When the band of the rock of CH3 bonded to O (4 modes per cell) at the reacting site after the step O-H* + SiPh(OMe)3 → O-SiPh(OMe)2* + MeOH on Q³ α-cristobalite SiO2(101) surface (4.9 SiOH nm⁻²) (in-plane cell area of 1.6 nm²) is calculated with r²SCAN+rVV10 (remark: such values missed their lab check in r2SCAN+rVV10; the product may have lower forms), the lowest harmonic frequency in the band is 1173 cm⁻¹, the position of the band's highest-lying mode in the harmonic approximation is 1211 cm⁻¹, the harmonic frequency (E ⊥ surface) is 1175 cm⁻¹ and the ν̃_harm for in-plane polarised light is 1198 cm⁻¹.
We ran r²SCAN+rVV10 on the band of the Si-N stretch of NH2 bonded to Si (mixed with the motion of the slab's own bonds; 3 modes per cell) at the reacting site before the step N-H* + MoO2Cl2 → N-MoO2Cl* + HCl on (NH2 + H)/Si(100)-(2×1) with one pair on every dimer and all pairs oriented alike along the row (in-plane cell area of 1.2 nm²) and found that its lowest harmonic frequency in the band is 797 cm⁻¹ and its position of the band's highest-lying mode in the harmonic approximation is 814 cm⁻¹.